Simulation summary

* monoclinic La-Mg-Al compound LaMg9Al3 (No. 12): r2SCAN (ρλ)_max (worst transport axis) 26.6 ×10⁻¹⁶ Ω m²
* orthorhombic Ni-Ir-Zn compound Ni3IrZn4 (No. 47): r2SCAN (remark: metallic, and in good metals electrons carry most of the heat) Pugh's ratio B/G 2.48, vl 5.13 km/s, S-wave velocity VS 2.63 km/s, Debye velocity 2.95 km/s, θD 382 K, κph,min 1.1 W m⁻¹ K⁻¹
* RaBe2N2 (I4/mcm): r2SCAN electron effective mass mn* (density of states) 0.33 m₀, effective density of states for electrons at T = 300 K 4.7e+18 per cm³, energy offset of the second conduction band from the first 1.04 eV, effective hole mass 2.1 m₀, hole density-of-states effective mass 10 m₀, valence-band effective DOS at 300 K 8.2e+20 per cm³
* tetragonal Ti-Mn-Cu compound Ti4MnCu3 (No. 123): r2SCAN μ_0M_s 0.28 T, DOS spin polarization at EF 4 %
* orthorhombic lanthanum rhodium germanide LaRhGe2 (No. 71): r2SCAN D(EF) 0.36 per eV per atom
* tetragonal Sr3Co2O4Cl2 (No. 139): HSE06 computed energy band gap 2.92 eV
* Th2H2TeS2 (R-3m): r2SCAN+rVV10 mean energy of the filled tellurium 5s states measured from the valence band edge -9.88 eV, number of 5p electrons per tellurium atom in filled states 4.4, mean energy of the filled tellurium 5p states measured from the valence band edge -1.42 eV, number of 3p electrons per sulfur atom in filled states 4.5, mean energy of the filled sulfur 3p states measured from the valence band edge -1.32 eV
* trigonal HgCrIO6 (No. 149): r2SCAN + SOC anisotropy constant K 0.10 MJ/m³, MAE 0.073 meV per magnetic atom
* monoclinic Ni-Rh-Cu compound Ni3RhCu (No. 11): r2SCAN computed energy band gap 0.00 eV
* rhombohedral calcium nickel silicide Ca2NiSi (No. 160): r2SCAN+rVV10 real part of the dielectric function at 633 nm -4.5, imaginary permittivity ε″ at 633 nm 8.4
* Ca3Rh2In3 (P-62m): r2SCAN average Ca Bader charge 1.35 e, average Rh Bader charge -1.42 e, average In Bader charge -0.40 e
* monoclinic lithium cerium protactinium selenide LiCePa2Se4 (No. 10): r2SCAN μ_0M_s 0.16 T, DOS spin polarization at EF 7 %